At the r2SCAN level, Cu4NiLa (P-6m2, No. 187) shows a temperature coefficient of resistance (TCR) at 300 K of 0.35 % per K, a specific electrical resistance at 77 K of 4.0 uOhm cm, a lowest 8 nm nanowire resistivity among the three axes at 300 K of 21 uOhm cm, a current-weighted MFP at 300 K of 7.1 nm, a Drude lifetime τD at T = 300 K of 14 fs and an electronic thermal conductivity LσT at 300 K (Wiedemann–Franz) of 34 W/mK.
According to HSE06 + spin-orbit coupling, holes in SrAs (P-62m) has a peak relaxation-time-normalized power factor at 300 K with S at least 100 μV K⁻¹ in absolute value of 3.1 ×10¹⁰ W/(m K² s) and a peak relaxation-time-normalized power factor at 600 K with S at least 100 μV K⁻¹ in absolute value of 13 ×10¹⁰ W/(m K² s).
At the r2SCAN+rVV10 level, SrBiF6 (R-3m) shows a shortest Bi–F bond length of 2.13 Å and a shortest Sr–F bond length of 2.64 Å.
At the r2SCAN+rVV10 level, CdHo2S4 spinel shows an average second-order on-site IFC of Ho atoms of 148 N/m, an average second-order on-site IFC of Cd atoms of 84 N/m and an average second-order on-site IFC of S atoms of 116 N/m.